Calculated properties

- glassy InGaZnO4, Zn atom (bonded to 4 O; 3.07 Å from the defect) at interstitial H (charge -1; as a hydroxyl; nearest metals Ga at 2.4 Å, Ga at 2.4 Å, Zn at 2.6 Å, Zn at 3.1 Å and Zn at 3.1 Å): LAK on r2SCAN geometries (remark: such values missed their lab check; a learned potential made the glass; metals trap two of the electrons, and in HSE06 such forms are almost never as stable as charge +1; includes a lasting rearrangement of the glass) nuclear quadrupole coupling constant C_Q of ⁶⁷Zn 33.9 MHz